Computed values

PBEsol run on Rh (Fm-3m), randomly placed V atoms on Rh sites, 12.0 per 100 lattice sites finished: density = 12.0 g/cm^3, volume change relative to the perfect crystal with the same number of lattice sites (uncertainty at least 0.5 percentage points) = -0.6 %
optB88-vdW//rev-vdW-DF2 run on chd adsorbed on Ru(0001) precovered with 1.3 cod per nm², 1.59 nm² cell, chd: 1,3-cyclohexadiene, cod: 1,5-cyclooctadiene (remark: the same calculation in rev-vdW-DF2 missed its lab check on clean surfaces; an adsorbed state may be short-lived; the clean surface's cell may differ in width) finished: shift in adsorption energy vs. the clean surface (positive if weaker) = 0.34 eV
r2SCAN+rVV10 run on In single atom on free-standing 1L 1H-MoS2 with an opposite-face S divacancy at minimum separation, at 4% biaxial tensile strain (remark: not checked against measurements; the saddle is unconfirmed; assumes that the spin changes freely) finished: barrier to cross the sheet from its landing position = 1.57 eV
rev-vdW-DF2//r2SCAN+rVV10 run on initially unpassivated gold (100) surface with sulfur adsorbed to an areal density of 5.9 atoms/nm², reaction H2S(g) → S(surface) + H2(g), cell area 1.34 nm² (remark: r2SCAN+rVV10 missed its lab check; a rebuilt layer, which a real surface needn't reach) finished: cumulative average reaction energy up to this coverage, starting from zero = -0.41 eV
PBE0-D3(BJ) on r2SCAN+rVV10 geometries run on As2Se3 (amorphous), reaction As-As + HF → As-F + H-As of one molecule with one As-As bond, at one 2.57 Å bond picked for a low product, with the attacked As bonded to 2 Se and 1 As, and the leaving As to 2 Se and 1 As at angles of 97° and 98° to the bond (remark: not checked against measurements; a learned potential made the glass) finished: ΔE(free molecule + empty glass → pre-reaction complex) = -0.28 eV
r2SCAN molecular dynamics run on rearranged form of bare β-Si3N4(0001), one impact of a neutral 15 eV Ar atom, incident along the normal, aimed at a point 0.1 Å from the highest Si atom, on a line that passes 0.10 Å from Si 0.6 Å below the top and 1.66 Å from N at the top, slab at 0 K, depths below the host's highest atom, negative above it (remark: one trajectory, not a mean) finished: PE gain (t = 68 fs) = 8.65 eV, PE gain (t = 87.8 fs) = 7.58 eV, PE gain (t = 106.7 fs) = 4.59 eV, PE gain (t = 125.1 fs) = 4.50 eV, PE gain (t = 167.2 fs) = 4.49 eV
RPBE ΔSCF on r2SCAN+rVV10 geometries run on bare Al(111), Si atom (in Cl5Si2; bonded to 3 Cl and Si) of reacted Si2Cl6 (split into Cl5Si2 (on Al) and Cl (on Al)), coverage 0.91 per nm² (remark: not checked against measurements; other products may be lower; a charge-transfer final state, so the main line may lie higher) finished: Si 2p3/2 CLS (reference: Si bonded to 3 Cl and Si in Si2Cl6 gas, adsorbate-free surface WF added) = -2.77 eV
r2SCAN+rVV10 on rev-vdW-DF2 geometries run on clean Re(0001), ordered monolayer of the amine C10H6F17N (R-NH2 → RNH2*, R = 1H,1H,2H,2H-perfluorodecyl), molecules packed at 3.81 per nm², 1 to a cell (remark: this kind of calculation missed its lab check; such changes were mostly too negative) finished: work function difference (coated minus uncoated) = -1.56 eV
HSE06 ΔSCF on r2SCAN+rVV10 geometries run on clean p(2×2)-reconstructed Si0.5Ge0.5(100) surface with asymmetric dimers, C atom (bonded to 3 H and Si; one of 3 alike) of intact adsorbed SiMe3Cl, adsorption density 0.82 nm⁻² (remark: its lab check passed, but had no case like this; one random arrangement of the alloy; at best metastable, as a reacted form is lower) finished: C 1s binding energy (referenced to the vacuum level of the adsorbate-free surface, calibrated to one measured line) = 289.71 eV
HSE06 run on an Al vacancy near the interface of Si3N4 on the polar faces of Al0.25Ga0.75N, 1.4 Å into the Al0.25Ga0.75N from interface 2, the N face, (000-1), of Al0.25Ga0.75N against Si3N4, at a site bonded to 4 N (remark: one site in one model; shallow levels aren't counted; includes a wider rearrangement of the stack) finished: q(E_F = E_VBM), Al0.25Ga0.75N = 3 e, most stable defect charge when the Fermi energy is at the bottom of the Al0.25Ga0.75N conduction band = -3 e
HSE06 run on aluminum nitride (AlN), Ca(Al)-Sc(Al) pair, charge 0, spin 1/2, about C1 symmetry, nucleus: Al with 4 N at 1.85 to 1.93 Å, 1.93 Å from the atom with the most spin (remark: the isotropic part lacks core polarization) finished: isotropic hyperfine parameter a for ²⁷Al = -20.9 MHz, axial part b of the aluminum-27 hyperfine interaction (A∥ = A_iso + 2b) = 0.93 MHz
optB88-vdW//rev-vdW-DF2 run on elementary step RuCl2(CO)3* → RuCl(CO)3* + Cl* on RuSi(110) (CsCl structure, Ru/Si termination) precovered with 10.3 H nm⁻², A = 0.97 nm² (remark: the same calculation in rev-vdW-DF2 missed its lab check on clean surfaces' barriers) finished: activation energy from the adsorbed reactant = 0.35 eV, TS energy vs. gas-phase reactant = -1.56 eV, transition-state energy relative to that on the clean surface, both referenced to the gas phase = 1.25 eV
LDA run on Li-Ti co-doped wurtzite AlN with 8.33% Li and 16.7% Ti on the cation sites, 0 GPa, one Al36Ti8Li4N48 quasirandom supercell, spatially uniform +P to −P switching through P6_3/mmc (remark: not checked against measurements) finished: activation barrier for ferroelectric switching = 57.2 meV per formula unit, end-point energy difference of the switching path (final minus initial) at fixed dopant arrangement = -2.1 meV per formula unit, spontaneous polarization P_s (half the switched charge along c) = 128.5 μC/cm²
ωB97X-D3(BJ) run on gaseous SbCl2(NiPr2), name: dichloro(diisopropylamido)antimony finished: E_ZPE = 5.406 eV
HSE06-D3(BJ)//r2SCAN+rVV10 run on InAs(001)-β2(2×4), clean, reaction In(CH3)3(g) → In(CH3)2* + CH3* (dissociative adsorption) at the two atoms of one dimer (bare As and bare As), at a top dimer, A_cell = 2.96 nm² (remark: not checked against measurements) finished: precursor-state adsorption energy before reaction (negative = bound) = -0.91 eV, ΔE_rxn from the separated reactants to the product = -1.84 eV
PBEsol on rescaled r2SCAN geometries run on Mo (Im-3m), Mn-H pair (Mn on Mo's site and interstitial H), 108-site supercell, 3.62 Å apart, sharing 1 host neighbour, H beside 4 Mo (remark: not checked against measurements; the functionals find different magnetic states) finished: binding energy (positive for attraction) = 0.021 eV
LDA run on antipolar orthorhombic (Pbca) HfO2 with Y on 6.25% of the cation sites and compensating vacancies on 1.56% of the O sites, clamped to the polar phase's (111) plane at +2% biaxial strain, in its own lowest orientation, one quasi-random Hf30Y2O63 cell (remark: not checked against measurements) finished: smallest of the three pseudocubic lattice parameters = 5.044 Å, b_pc (a_pc ≤ b_pc ≤ c_pc) = 5.059 Å, longest pseudocubic axis = 5.217 Å
r²SCAN run on amorphous gallium-zinc oxide (5:1 Ga:Zn), Ga atom (bonded to 5 O; 2.82 Å from the defect) at interstitial H (charge -1; as a hydroxyl; nearest metals Zn at 2.5 Å, Ga at 2.5 Å, Ga at 2.5 Å, Ga at 2.6 Å and Ga at 2.8 Å) (remark: not checked against measurements; a learned potential made the glass; metals trap two of the electrons; includes a lasting rearrangement of the glass; without the cell's charged background, about 0.2 eV higher per unit of positive charge; with the core hole its sign may differ) finished: initial-state Ga 1s core-level binding energy shift relative to the Ga average in the defect-free film = -0.20 eV, initial-state Ga 1s core-level shift (CLS) from the same atom's binding energy in the pristine structure = 0.13 eV
PBEsol + Kubo-Greenwood run on amorphous Ni72Al18C10, melt-quenched, begun with parallel moments, atoms at rest, two spin channels in parallel (remark: this method missed its lab check on glasses; spin mixing could raise it; some light atoms bonded to each other; a learned potential made the glass) finished: resistivity at 0 K = 94.6 μΩ·cm
RPBE on rescaled r2SCAN geometries run on Cu2Al3 (P-3m1), free-standing 0.5 nm thick (0001) film, 5 atomic layers, both faces Al-terminated and cut 0.95 Å above the next Cu layer, 300 K, current along [11-20] (remark: not checked against measurements) finished: ballistic electrical conductance per unit width with a rigid -0.2 eV shift of the Fermi level = 6.97 G₀/nm, ballistic electrical conductance per unit width with a rigid -0.1 eV shift of the Fermi level = 6.91 G₀/nm, ballistic electrical conductance per unit width with a rigid +0.1 eV shift of the Fermi level = 5.65 G₀/nm, ballistic electrical conductance per unit width with a rigid +0.2 eV shift of the Fermi level = 5.37 G₀/nm
ωB97M-V/C-PCM//B3LYP-D4 run on aqueous Al(OH)2(H2O)-PH2 + H3PO4 reaction (Al–P cleavage, AlP cluster model), 1 M etchant, 3 more waters treated explicitly, bond from the metal to the incoming group forms first (remark: this method missed its lab check; includes the metal's uptake of water; the metal may hold too few waters) finished: Gibbs free energy of association of the separated reactants into the reactant complex at 25 °C = -18.3 kJ mol⁻¹, Gibbs free energy at 25 °C of intermediate Int1 (after the metal binds a new ligand other than water, before bond cleavage) referenced to the infinitely separated reactants = 1.1 kJ mol⁻¹, relative Gibbs energy ΔG of INT2 (bond uncleaved, incoming non-water group bound to the metal, 25 °C, separated reactants as zero) = -52.8 kJ mol⁻¹, free energy of the third activated complex (H transfer) relative to the sum of the individual reactant free energies at 25 °C = -18.3 kJ mol⁻¹, free-energy change from the separated reactants to the third intermediate at 25 °C (scissile bond intact, incoming non-water group coordinated to the metal) = -104.8 kJ mol⁻¹, ΔG(separated reactants → product complex) at 25 °C = -121.0 kJ mol⁻¹
ωB97X-D3(BJ) run on reactant adduct in the vapor-phase protolysis step Hf(OH)2Cl2 + H2O → Hf(OH)3Cl + HCl, S = 0 finished: H–Cl distance (bond formed in the reaction) = 2.62 Å, Mayer bond index of the H-Cl bond that the reaction creates = 0.03
transition-state theory with Eckart tunneling on PW6B95-D3(BJ)//ωB97X-D3(BJ) run on gas-phase proton-transfer ligand exchange between Si(CH3)3(N(CH3)2) and CH3CH2OH forming Si(CH3)3(OCH2CH3) + HN(CH3)2 (remark: the same calculation in ωB97M-V missed its lab check on rates) finished: log10 k_HPL at 100 °C (k in cm³/molecule/s) = -26.9, log10 k_HPL at 200 °C (k in cm³/molecule/s) = -24.6, log10 k_HPL at 300 °C (k in cm³/molecule/s) = -23.1, log10 k_HPL at 400 °C (k in cm³/molecule/s) = -21.9
HSE06 run on theta-Al2O3 (C2/m), F on O's site next to N on O's site, charge -1, spin 1/2, on the O site with 3 Al at a mean 1.83 Å and the O site with 4 Al at a mean 1.93 Å, about C1 symmetry, nucleus: N with 4 Al at 1.81 to 1.91 Å, part of the defect, 4.23 Å from the atom with the most spin (remark: this charge is never the stable one) finished: l = 1 component of the spin population in the atom's PAW sphere = 0.001 electrons
optB88-vdW//rev-vdW-DF2 run on reaction Al(N(CH3)2)(CH3)* → Al(N(CH3)2)* + CH3* on Al-terminated D023-ZrAl3(110) (remark: this method puts whole depositions too far uphill) finished: reaction energy for separately adsorbed reactants and products = 0.67 eV
r2SCAN+rVV10 run on amorphous SiOₓ with x = 1.5 (modelled as Si44O66), one Ar atom, at one cell's lowest site, centred 3.1 Å from the nearest atom of the undisturbed glass, closest contact Ar to O 3.13 Å (remark: not checked against measurements; the glass is a bond-switching model) finished: solution energy (relative to the free gas, negative if bound) = -0.26 eV, change in zero-point energy on dissolution = 0.01 eV
r2SCAN molecular dynamics run on hydroxylated m-HfO2(001), 7.6 OH nm⁻² in bridging sites, one impact of a neutral 25 eV Ar atom, incident along the normal, aimed at a point 0.1 Å from the highest Hf atom, on a line that passes 1.83 Å from O at the top and 1.78 Å from O 0.3 Å below the top, slab at 0 K (remark: one trajectory, not a mean) finished: max. Ar depth relative to the highest host atom (positive below, negative above) = -0.31 Å, closest-approach distance r_min of the projectile to any hydrogen atom = 2.36 Å, closest-approach distance r_min of the projectile to any hafnium atom = 1.60 Å, closest-approach distance r_min of the projectile to any oxygen atom = 2.08 Å, maximum O recoil energy in the slab = 1.10 eV, maximum Hf recoil energy in the slab = 8.78 eV
HISS + one-dimensional multiphonon theory with HSE06 coupling run on monoclinic ZrO2 (P21/c), Pd(Zr), spin magnetic moments of 2 and 1 μB in charge states +2 and +1, respectively, metastable in charge state +2 (remark: the same atoms are lower as another defect; the host also self-traps holes; from an extrapolated curve; such values missed their lab check badly, and real capture can be far faster) finished: hole capture cross section by direct multiphonon emission at 300 K for the defect in charge state +1 = 3.2e-17 cm²
r²SCAN run on amorphous 5:1:6 indium-gallium-zinc oxide, O atom (bonded to 1 In and 3 Zn; 3.37 Å from the defect) at an O vacancy (charge 0; the missing O was bonded to 3 In; nearest metals In at 1.5 Å, In at 2.2 Å, In at 2.6 Å, In at 3.5 Å and Zn at 3.5 Å) (remark: not checked against measurements; a learned potential made the glass; includes a lasting rearrangement of the glass; with the core hole its sign may differ) finished: initial-state O 1s core-level binding energy shift relative to the O average in the defect-free film = 0.31 eV, initial-state O 1s core-level shift (CLS) from the same atom's binding energy in the pristine structure = 0.12 eV
B3LYP-D4/C-PCM with 12 explicit outer waters run on neutral complex [Mo(C6H6O7)(OH)2(H2O)] in water, octahedral, triplet, ligand bound by 1 alcohol OH and 2 carboxyl O, protonated at carboxyl O and coordinated alcohol O; ligand, in any protonation state: citrate finished: d_av(Mo–O_carboxyl) = 2.077 Å, average Mo–alcohol OH distance = 2.191 Å, average Mo–OH bond length = 1.905 Å, mean Mo–O(aqua) distance = 2.132 Å, number of hydrogen bonds donated to outer-sphere water molecules = 5, number of HOH···solute hydrogen bonds from the outer waters = 6
PBEsol ΔSCF on r2SCAN+rVV10 geometries run on clean (110) surface of In0.5Ga0.5As, surface In atom (bonded to 3 As, and to Cl of the adsorbate; 0.5 Å below the adsorbate-free surface's top heavy atom) beside intact adsorbed HfCl4, adsorption density 0.69 nm⁻² (remark: its lab check passed, but had no case like this; the alloy is an ordered stand-in) finished: binding energy offset of the indium 3d5/2 photoemission peak from the substrate's own peak = 0.22 eV
PBEsol on r2SCAN geometries run on single interstitial Co atom in a-Ga2O3, E_F = E_g/2 above the VBM (remark: not checked against measurements; a learned potential made the glass; this method may prefer other sites) finished: q of the most stable charge state = 2 e